First-principles data

r2SCAN predicts that Ba2PdAl2 [R-3m] has a 5p-projected electron count per Ba site in the occupied bands of 6.0, an occupied Ba 5p band center relative to the Fermi level of -14.26 eV, a 4d-projected electron count per Pd site in the occupied bands of 9.4, an occupied Pd 4d band center relative to the Fermi level of -3.51 eV, a 3p-projected electron count per Al site in the occupied bands of 2.5 and an occupied Al 3p band center relative to the Fermi level of -2.44 eV.
r2SCAN gives LiAl2PN4 [I-42m] an energy spacing of the two uppermost valence bands of 0.66 eV.